## tetragonal Ag₃SeS₂ (space group I-4m2), start: r²SCAN
G0W0@r2SCAN results
τh at 2 eV (G₀W₀): 1.3 fs
G0W0 hole inelastic mean free path at 2 eV: 0.6 nm
λ_IMFP of electrons at an energy of 5 eV (G0W0): 2.6 nm